[SevenNet-l3i5 (machine-learned potential)] Co2AlGe2 (P-3m1, no. 164): E_form = -0.34 eV per atom
[DFT-PBEsol] CsKTa2O6 (Fm-3m): E_form = -2.63 eV per atom
[DFT (r2SCAN)] CaInLiS3 (C2/m, no. 12): E_form = -1.51 eV per atom
[DFT-PBEsol] Ag3VO4 (Imm2): E_form = -0.88 eV per atom
[DFT-PBEsol] ScHfPtPd (F-43m, no. 216): E_form = -0.93 eV per atom
[hybrid DFT (HSE06)] V2NiSi2 (Immm, no. 71): E_form = -0.57 eV per atom
[DFT-PBEsol] Rb2ZrCl4Br2 (I4/m, no. 87): E_form = -1.95 eV per atom
[hybrid DFT (HSE06)] Ba2SnS3 (C2/c) (remark: doubtful: it includes the strain energy of another functional's geometry): E_form = -1.66 eV per atom
[AM05] ZrSiC2 (Cm, no. 8) (remark: doubtful: it includes the strain energy of another functional's geometry): E_form = -0.04 eV per atom
[DFT-PBEsol] Mo4IrRh3 (I4/mmm, no. 139): E_form = -0.23 eV per atom
[PET-OMAD-S (machine-learned potential)] LaPtIn3 (I4mm, no. 107) (remark: doubtful: it relaxed to a cell whose proportions differ from the given one's by over 8%): E_form = -0.63 eV per atom
[DFT (r2SCAN)] Zr3Co6AlIn2 (Immm, no. 71): E_form = -0.34 eV per atom
[MACE-MPA-0+D3(BJ) (machine-learned potential)] MgCdZn3Te5 (R3m, no. 160): E_form = -0.45 eV per atom
[hybrid DFT (HSE06)] HgInPTe (R3m): E_form = -0.25 eV per atom
[r2SCAN+SOC] Ti3MoRu4 (P4/mmm, no. 123) (remark: doubtful: it includes the strain energy of another functional's geometry): E_form = -0.57 eV per atom
[PET-MAD-S 1.6 (machine-learned potential)] Mg4RhCu3 (P4/mmm): E_form = -0.21 eV per atom